DFT results

With r2SCAN+U, we obtain for CrCeNa2F8 [P-1] an electron mass (at 5° from [10−1]) of 1.5 m_e and an electron mass (at 18° from a) of 17 m_e.
With r2SCAN+rVV10, we obtain for HoLaNa2Te4 [P2/m] an electron mass (at 5° from a) of 0.46 m_e, an electron mass (along b) of 0.47 m_e and an electron mass (at 5° from the normal to the ab plane) of 0.70 m_e.
With r2SCAN, we obtain for SrK2GeO4 [I-4] an electron mass (in the ab plane) of 0.45 m_e and an electron mass (along c) of 0.43 m_e.
With r2SCAN+rVV10, we obtain for Ra2IBrF2 [P4mm] an electron mass (in the ab plane) of 0.39 m_e and an electron mass (along c) of 0.98 m_e.
With r2SCAN, we obtain for Ti3Y4O12 [P-1] an electron mass (at 3° from b) of 4.4 m_e.
Calculations on KHSO5·H2O [C2/c] with r2SCAN+rVV10 yield an electron mass (along b) of 3.5 m_e and an electron mass (along c) of 4.5 m_e.
With r2SCAN+rVV10, we obtain for C8H21Cl2NOPdS2 [P-1] an electron mass (at 12° from [011]) of 17 m_e and an electron mass (at 4° from [01−1]) of 40 m_e.
With r2SCAN, we obtain for Mg5Ca3Si8O24 [P1] an electron mass (at 12° from a) of 0.46 m_e, an electron mass (at 10° from the normal to the ac plane) of 0.49 m_e and an electron mass (at 4° from c) of 0.55 m_e.
Calculations on MgTl3Na3Cl8 [R-3m] with r2SCAN+rVV10 yield an electron mass (in the ab plane) of 0.59 m_e and an electron mass (along c) of 0.78 m_e.
Calculations on Sr4SbAsBr2 [P2/m] with r2SCAN+rVV10 yield an electron mass (along b) of 0.34 m_e, an electron mass (at 3° from [101]) of 0.43 m_e and an electron mass (along [10−1]) of 0.57 m_e.
With r2SCAN, we obtain for Sr2ZnTeO6 [C2/m] an electron mass (along b) of 0.34 m_e, an electron mass (at 20° from the normal to the bc plane) of 0.38 m_e and an electron mass (at 20° from c) of 0.39 m_e.
Calculations on Bi2AcCs3O6 [P-3m1] with r2SCAN+rVV10 yield an electron mass (in the ab plane) of 1.1 m_e and an electron mass (along c) of 3.6 m_e.
Calculations on C17H12Cl2FeO [P-1] with r2SCAN+rVV10 yield an electron mass (at 18° from the normal to the bc plane) of 15 m_e and an electron mass (at 18° from c) of 28 m_e.
Calculations on ThGeO4 [I41/amd] with r2SCAN yield an electron mass (in the ab plane) of 0.71 m_e and an electron mass (along c) of 0.38 m_e.
Calculations on IrPdNa2F8 [P-1] with r2SCAN yield an electron mass (at 10° from the normal to the ac plane) of 49 m_e.
Calculations on Na2In2B2P4O18H2 [P21/c] with r2SCAN yield an electron mass (at 5° from [10−1]) of 0.54 m_e, an electron mass (along b) of 0.63 m_e and an electron mass (at 26° from the normal to the bc plane) of 0.64 m_e.
With r2SCAN, we obtain for InAlN2 [Pmc21] an electron mass (along a) of 0.21 m_e, an electron mass (along c) of 0.21 m_e and an electron mass (along b) of 0.22 m_e.
With r2SCAN, we obtain for NbO(AsO4) [Pnma] an electron mass (along b) of 0.34 m_e and an electron mass (along c) of 15 m_e.
With r2SCAN+rVV10, we obtain for C12H8O4 [C2/c] an electron mass (along b) of 1.2 m_e, an electron mass (at 4° from [10−1]) of 3.0 m_e and an electron mass (at 30° from [101]) of 7.1 m_e.
Calculations on gamma′-vanadium pentoxide [Pnma] with r2SCAN yield an electron mass (along b) of 0.82 m_e, an electron mass (along c) of 3.7 m_e and an electron mass (along a) of 4.9 m_e.
Calculations on PbNaB5O9 [P21/c] with r2SCAN yield an electron mass (along b) of 1.2 m_e, an electron mass (at 2° from c) of 1.7 m_e and an electron mass (at 2° from the normal to the bc plane) of 18 m_e.
Calculations on Hg2MgS3 [Imm2] with r2SCAN+rVV10 yield an electron mass (along a) of 0.13 m_e, an electron mass (along b) of 0.15 m_e and an electron mass (along c) of 0.15 m_e.
With r2SCAN+rVV10, we obtain for Sr2Cs2SbP [P4mm] an electron mass (in the ab plane) of 0.26 m_e and an electron mass (along c) of 0.35 m_e.
With r2SCAN, we obtain for AlPbAg2F8 [P-1] an electron mass (at 20° from c) of 2.8 m_e, an electron mass (at 14° from [110]) of 12 m_e and an electron mass (at 21° from [1−10]) of 26 m_e.
Calculations on MgNa2SiSe4 [I-4] with r2SCAN+rVV10 yield an electron mass (in the ab plane) of 0.26 m_e and an electron mass (along c) of 0.28 m_e.
Calculations on MnRb2Br4 [P21/m] with r2SCAN+U+rVV10 yield an electron mass (at 6° from [101]) of 0.43 m_e and an electron mass (across that direction) of 0.44 m_e.
With r2SCAN+rVV10, we obtain for TiCu2K2Te4 [C222] an electron mass (along a) of 0.62 m_e, an electron mass (along c) of 0.86 m_e and an electron mass (along b) of 1.9 m_e.
With r2SCAN+U, we obtain for VCrPbO5 [C2/c] an electron mass (along b) of 1.0 m_e, an electron mass (at 2° from c) of 2.2 m_e and an electron mass (at 2° from the normal to the bc plane) of 4.0 m_e.
Calculations on Ba2PbO6H6 [R-3] with r2SCAN+rVV10 yield an electron mass (in the ab plane) of 1.7 m_e and an electron mass (along c) of 3.1 m_e.
With r2SCAN, we obtain for Be2AcNaH8 [P-3] an electron mass (in the ab plane) of 2.0 m_e and an electron mass (along c) of 4.6 m_e.
Calculations on zircon-type neodymium vanadate with r2SCAN yield an electron mass (in the ab plane) of 1.3 m_e and an electron mass (along c) of 0.96 m_e.
Calculations on thorium oxysulfide [P4/nmm] with r2SCAN yield an electron mass (in the ab plane) of 0.42 m_e and an electron mass (along c) of 1.0 m_e.